an extra Zn atom in amorphous SiOCN with 11% H (charge +2, mean over cells' lowest sites) was studied in DFT (r2SCAN) (remark: this method missed its lab check; the glass is a bond-switching model), where its minimum interatomic distance to Zn equals 2.00 Å.
Within DFT (r2SCAN), an excess Zn atom in non-crystalline ZrSiO4 (charge state q = +1, lowest-energy site per supercell, averaged over supercells) (remark: this method missed its lab check; a learned potential made the glass; charge or spin leaves the guest in some cells) is found to have a minimum interatomic distance to Zn of 1.98 Å.
Zn_Al at the P core of the 30° Shockley partial dislocation in cubic AlP (space group F-43m, cubic) (Burgers vector 1/6⟨112⟩, line along ⟨110⟩, glide plane (111), core structure: glide set, with its core atoms paired along the line, one defect per 15.5 Å of line) was studied in DFT (r2SCAN), where its shortest bond length of Zn at the dislocation core in the -1 charge state equals 2.38 Å, its Löwdin atomic charge of Zn at the dislocation core (defect charge state -1) equals 1.27 e, its distance from the dislocation core center to the most stable site, q = -1 equals 1.8 Å and its excess Voronoi volume of its most stable site in the clean dislocation core, for charge state -1 equals 8.7 %.